Calculated properties

With r2SCAN+rVV10, we obtain for W(CO)6 adsorbed on the α-quartz SiO2 (0001) surface (9.7 geminal silanols nm⁻²) (molecular adsorption, coverage 0.70 nm⁻²) a deformation energy of the surface of 0.02 eV, a deformation energy of the adsorbate of 0.00 eV, an interaction energy of the deformed adsorbate and surface of -0.63 eV and a nonlocal dispersion term of the adsorption energy of -0.38 eV.
With r2SCAN+rVV10, we obtain for adsorbed MoO2Cl2 on Si(111):CH3 with every surface Si site bearing one CH3 (molecular adsorption, coverage 0.87 nm⁻²) (remark: the gap nearly closes, so it's sensitive to the cell and method) a deformation energy of the surface of 0.00 eV, a deformation energy of the adsorbate of 0.00 eV, an interaction energy of the deformed adsorbate and surface of -0.37 eV, a nonlocal dispersion term of the adsorption energy of -0.23 eV, a zero-point energy change on adsorption of 0.00 eV and a highest harmonic wavenumber of the adsorbate of 1022 cm-1.